First-principles data

MgSc5Ir4(110) surface [P4/mmm], 8.9 Å film by r²SCAN+D3(BJ) → surface energy per unit area 2.03 J/m^2
CaIrNiP2(100) surface [I-4m2], 3.9 Å film by PET-OMat-S (machine-learned potential) → surface energy per unit area 0.90 J/m^2
NaLuSe2(11-20) surface [R-3m], 8.0 Å film by r2SCAN meta-GGA → surface energy per unit area 0.77 J/m^2
Ti3Rh2Pd(110) surface [P4/mmm], 6.1 Å film by MACE-MPA-0 (machine-learned potential) → surface energy per unit area 1.81 J/m^2
NiAl2 [Immm], (100) surface, 7.8 Å film by vdW-DF-cx (remark: doubtful: it includes the strain energy of another functional's geometry) → surface energy per unit area 1.83 J/m^2
TiIn3(100) surface [I4/mmm], 4.2 Å film by DFT-LDA (remark: doubtful: it includes the strain energy of another functional's geometry) → surface energy per unit area 1.19 J/m^2
MgCdSSe(100) surface [Pmn21], 8.3 Å film by HSE06 hybrid DFT → surface energy per unit area 0.39 J/m^2
Ba6CaMg(100) surface [I4/mmm], 15.9 Å film by HSE06 hybrid DFT (remark: doubtful: it includes the strain energy of another functional's geometry) → surface energy per unit area 0.32 J/m^2
FeCo6Ni2(110) surface [Immm], 9.3 Å film by EAM (force field) → surface energy per unit area 2.29 J/m^2
L12 Mn3Sb [Pm-3m], (111) surface, 8.7 Å film by DFT (PBEsol) → surface energy per unit area 1.83 J/m^2
Mg3Au2Zn [P4/mmm], (101) surface, 9.4 Å film by r²SCAN+SOC (remark: doubtful: it includes the strain energy of another functional's geometry) → surface energy per unit area 1.12 J/m^2
TaIr(100) surface [Pmma], 13.7 Å film by BLYP (remark: doubtful: it includes the strain energy of another functional's geometry) → surface energy per unit area 1.79 J/m^2